Simulation summary

Within WC, the (110) surface of Mg5Hf3 (space group P4/mmm) (11.0 Å film) is found to have a mean density of states in a window of roughly ±0.2 eV centred on E_F of 0.767 states/eV per atom.
The (10-10) surface of AgIn (space group P6/mmm) (13.1 Å film) was studied in PET-OMat-S (machine-learned potential), where its surface energy γ equals 0.42 J/m2.